Simulation summary

When Cu2NiF6 (C2/m) is calculated with r²SCAN+U, the me* is 3.20 m_e.
We ran r²SCAN+U on LiMgWF6 (P-31c) and found that its me* is 0.63 m_e.
When YScTe3 (P21/m) is calculated with r²SCAN+rVV10, the me* is 0.77 m_e.
When Cd2RhF8 (C2/m) is calculated with r2SCAN meta-GGA, the me* is 11.00 m_e.
When ordered MgTe0.5S0.5 (P3m1) is calculated with r²SCAN+rVV10, the me* is 0.27 m_e.
When CdCr2Se3S (Imm2) is calculated with r2SCAN meta-GGA, the me* is 0.62 m_e.
When K2BaBe2F8 (R-3m) is calculated with r2SCAN meta-GGA, the me* is 0.57 m_e.
We ran r2SCAN meta-GGA on Na2BeSe2 (Ibam) and found that its me* is 0.26 m_e.